compound; space group; case; method; remark; result
Ti6Ge2Si; No. 157; -; HISS; -; mean density of states in a window of roughly ±0.4 eV centred on EF 0.434 states/eV per atom
Al9Cu4Pt2; No. 146; -; DFT (LDA); -; mean density of states in a window of roughly ±0.4 eV centred on EF 0.237 states/eV per atom
Al3Ni2PtCo2; No. 65; Va_Ni×, 32 atoms per supercell; DFT-PBEsol; -; mean density of states in a window of roughly ±0.4 eV centred on EF 0.806 states/eV per atom
PdCuIn4; I422; neutral Cu vacancy, 24-atom cell; DFT-HSE06; -; mean density of states in a window of roughly ±0.4 eV centred on EF 0.359 states/eV per atom
Ag3AsSe4; No. 215; Ge_As, 1 out of 4; MS-PBEl; -; mean density of states in a window of roughly ±0.4 eV centred on EF 0.436 states/eV per atom
AgAuCa6; No. 139; Va_Ca× (13-fold site), 32 atoms per supercell; DFT-r2SCAN; -; mean density of states in a window of roughly ±0.4 eV centred on EF 0.856 states/eV per atom
NiCu2Al2; R3m; Ga substituting for Al (next to 6 Al and 6 Cu), 1 in 14; r²SCAN-L; -; mean density of states in a window of roughly ±0.4 eV centred on EF 0.490 states/eV per atom
SnNbY; No. 129; Y_i×, 24 atoms per supercell; DFT-r2SCAN; -; mean density of states in a window of roughly ±0.4 eV centred on EF 0.642 states/eV per atom
NbRh3; Pm-3m; Pt substituting for Rh, 16.7% Pt; DFT-r2SCAN; doubtful: the average over energy may be far from the value at the Fermi level itself, and can even change the other way; mean density of states in a window of roughly ±0.4 eV centred on EF 0.573 states/eV per atom
Al8Fe4Lu; No. 139; Al_Fe×, 26 atoms per supercell; DFT-r2SCAN; -; "mean density of states in a window of roughly ±0.4 eV centred on EF 0.433 states/eV per atom; spin polarisation near the Fermi level -30.56 %; M_tot per cell 11.54 μB; largest local magnetic moment (spin contribution) 2.150 μB"
RbPd2F5; Imma; neutral Pd vacancy (4-fold site), 32-atom cell; DFT-PBEsol; -; mean density of states in a window of roughly ±0.4 eV centred on EF 0.358 states/eV per atom
In4MnCaSe8; No. 160; Ga_In (6-fold site), 1 out of 8; DFT-PBEsol; doubtful; "mean density of states in a window of roughly ±0.4 eV centred on EF 0.183 states/eV per atom; M_tot per cell 9.464 μB; largest local magnetic moment (spin contribution) 4.147 μB"
WC-type TaN; -; H_N, H doping level: 5.56%; HSE12; -; mean density of states in a window of roughly ±0.4 eV centred on EF 0.158 states/eV per atom
SrCaCuGe2Si; Fmmm; neutral Ge interstitial, 24-atom cell; DFT-r2SCAN; -; mean density of states in a window of roughly ±0.4 eV centred on EF 0.248 states/eV per atom
AuYMg2; No. 216; Sc_Y, 1 out of 8; DFT-PBEsol; -; mean density of states in a window of roughly ±0.4 eV centred on EF 0.518 states/eV per atom
Ca4GaSb; P4/mmm; -; SG4; -; mean density of states in a window of roughly ±0.4 eV centred on EF 0.491 states/eV per atom